Simulation summary

Formula, Symmetry, System, Method, Result
zircon-type hafnium silicate, -, "neutral O vacancy (VO), oxygen chemical potential at its upper limit", DFT-HSE06, formation enthalpy 5.96 eV
monoclinic Ir₁₆Si₁₅P, Cm, -, DFT-r2SCAN, net spin moment 0.00 μB per atom